First-principles data

compound & space group & case & theory & remark & result \\
\hline
La2Co3NiSi4 & P-4m2, no. 115 & neutral Co vacancy (VCo) (site 1 of 3), 30-atom cell & r2SCAN & doubtful & electronic density of states near the Fermi level (within about 0.4 eV) 0.596 states/eV per atom; spin polarization near the Fermi level 11.98 %; total magnetization of the cell 6.165 Bohr magnetons; highest spin magnetic moment among all atomic sites 1.195 Bohr magnetons \\
VCo3 & Pm-3m & - & PBEsol & - & electronic density of states near the Fermi level (within about 0.4 eV) 0.998 states/eV per atom \\
MgPt2Ga & P63/mmc & - & r2SCAN & - & electronic density of states near the Fermi level (within about 0.4 eV) 0.367 states/eV per atom \\
Mg3Y3AgCuZn & P-6, no. 174 & neutral Mg-on-Y antisite defect (MgY), 27-atom cell & r²SCAN+D3(BJ)-ATM & - & electronic density of states near the Fermi level (within about 0.4 eV) 0.723 states/eV per atom \\
SrLaPt2P2 & P6_3/mmc, no. 194 & - & HSE06 & - & electronic density of states near the Fermi level (within about 0.4 eV) 0.231 states/eV per atom \\
Pd13B2 & P-1, no. 2 & C substituting for B (CB), 1 in 4 & OFR2 & - & electronic density of states near the Fermi level (within about 0.4 eV) 0.988 states/eV per atom \\
Hf2Ta2WC5 & R-3m, no. 166 & Mo substituting for W (MoW), 1 in 4 & PBEsol & - & electronic density of states near the Fermi level (within about 0.4 eV) 0.286 states/eV per atom \\
PdCoO2 delafossite & - & Hf substituting for Co (HfCo), 1 in 7 & rMS-RPBEl & - & electronic density of states near the Fermi level (within about 0.4 eV) 0.325 states/eV per atom \\